First-principles data

Crystal	Symmetry	Method	Result
potassium thallium plutonium oxide K₂TlPu₃O₁₂	R-3m, #166	DFT-r2SCAN	hole mass (in the ab plane) 5.2 m_e; hole mass (along c) 2.1 m_e
SrHfVO5	C2/c	r²SCAN+U	hole mass (along b) 2.8 m_e; hole mass (at 17° from [101]) 3.1 m_e; hole mass (at 12° from [10−1]) 9.2 m_e
Sr(SH)₂·2H₂O	C2/m, #12	r²SCAN+rVV10	hole mass (at 2° from a) 1.9 m_e; hole mass (along b) 2.2 m_e; hole mass (at 2° from the normal to the ab plane) 7.6 m_e
Li2Ba2SbAs	P-6m2	r²SCAN+rVV10	hole mass (in the ab plane) 0.39 m_e; hole mass (along c) 0.70 m_e
La₅AgTi₂O₇S₅	Pnma, #62	DFT-r2SCAN	hole mass (along b) 1.1 m_e; hole mass (along a) 3.3 m_e; hole mass (along c) 3.5 m_e
rubidium lithium gallium fluoride Rb₂LiGa₃F₁₂	R-3m, #166	DFT-r2SCAN	hole mass (in the ab plane) 14 m_e; hole mass (along c) 6.1 m_e
Li₄CdGe₂S₇	Cc, #9	DFT-r2SCAN	hole mass (at 5° from [101]) 0.79 m_e; hole mass (at 23° from c) 3.8 m_e; hole mass (along b) 6.4 m_e
Rb3TlTe4	Immm	r²SCAN+rVV10	hole mass (along b) 0.84 m_e; hole mass (along a) 2.1 m_e; hole mass (along c) 7.0 m_e